Simulation summary

## half-Heusler TiPdGe
PET-OMat-S (machine-learned potential) results
remark: without LO-TO splitting
highest zone-center phonon frequency: 243 cm⁻¹

## B2NP in P3m1, +0.75% biaxial strain in the (0001) plane
DFT-r2SCAN results
hole mass (harmonic mean over directions): 0.308 m_e

## InCu in P4/nmm
DFT-PBEsol results
density: 8.432 g/cm³
mean distance to the nearest neighbour: 2.641 Å
lattice constant a: 3.100 Å
lattice constant c: 7.309 Å
mean distance from the In site to its 14 nearest neighbours: 3.182 Å

## SnSi₃ in P3m1
DFT-r2SCAN results
formation energy: 0.2 eV per atom

## YRu₂Si₂ in I4/mmm
DFT-PBEsol results
bulk modulus: 164 GPa

## ScInAlN₃ in P3m1
DFT-PBEsol results
mean electron effective mass: 0.53 electron masses

## MoRuCo₂ in P4/mmm
DFT-PBEsol results
resistivity times mean free path, ρλ (mean over directions): 8.694 10⁻¹⁶ Ω m²
resistivity times mean free path, ρλ (in the basal plane): 10.22 10⁻¹⁶ Ω m²
resistivity times mean free path, ρλ (along c): 6.695 10⁻¹⁶ Ω m²
Poisson's ratio (Hill average): 0.265
longitudinal speed of sound in a polycrystal: 6.971 km/s
transverse speed of sound in a polycrystal: 3.943 km/s

## WSiC2 in P3m1
PET-MAD-S 1.6 (machine-learned potential) results
bulk modulus: 237 GPa

## GaAlAs2 in R-3m
DFT-PBEsol results
density of states within about 0.2 eV of the Fermi level: 0.493 states/eV per atom
mean Fermi velocity: 7.388 10⁵ m/s
shear modulus (Hill average): 20.49 GPa
Young's modulus (Hill average): 56.83 GPa
elastic constant C11: 112.0 GPa
elastic constant C12: 65.18 GPa

## rhombohedral antimony in R-3m, under biaxial strain of -1% in the (0001) plane
vdW-DF-cx results
remark: doubtful: the k-mesh, or the interpolation on it, may be too coarse
density of states within about 0.2 eV of the Fermi level: 0.081 states/eV per atom

## NaTl-type LiGa, under biaxial strain of -2% in the (001) plane
DFT-PBEsol results
remark: doubtful
mean distance to the nearest neighbour: 2.648 Å
shortest distance from Ga to its first shell of neighbours: 2.648 Å
longest distance from Ga to its first shell of neighbours: 2.648 Å
strain normal to the (001) plane: 2.169 %

## CrB-type calcium monosilicide, at 8 GPa
DFT (LDA) results
remark: doubtful
mean Fermi velocity: 3.382 10⁵ m/s

## AlSb in F-43m
DFT-HSE06 results
calculated band gap: 1.7 eV
measured: band gap 1.58 eV (sphalerite, 300 K, indirect)

## SnGeO4 in Cmmm
HSE06@PBE results
calculated smallest direct gap: 2.761 eV

## NbSiC₂ in P-4m2
DFT-PBEsol results
volume: 12 Å³ per atom

## GaAlN₂ in P4/mmm
PET-OMat-S (machine-learned potential) results
remark: without LO-TO splitting
highest zone-center phonon frequency: 628 cm⁻¹